Calculated properties

crystal; system; method; remark; net Cu growth per cycle at 400 °C [atoms/nm²]
thermal ALD of Cu on Cu(111) from Cu(P(CH3)3)(acac), then AlH3(N(CH3)3); doses: 10 Pa for 2 s then 100 Pa for 10 s, with 5 s purges, acac: acetylacetonate; a mean-field microkinetic model on r2SCAN+rVV10//rev-vdW-DF2 (worse than guessing on published processes); "this model missed its lab check; the model has no sink for the precursor's carbon, so any that stays limits growth; the cycles deposit an excess of the co-reactant's metal, off the film's composition, with solid Cu9Al4 favoured; the co-reactant alone keeps depositing its own metal"; 16